formula	symmetry	system	theory	result
Zn₂PdRu	Pmm2, #25	+0.5% biaxial strain in the (010) plane	LDA	distance from Pd to its farthest first-shell neighbor 2.788 Å; strain perpendicular to the (010) plane -0.454 %
Al₂CuIr	P4/mmm, #123	-	PET-OMat-S (machine-learned potential)	elastic modulus C44 99.77 GPa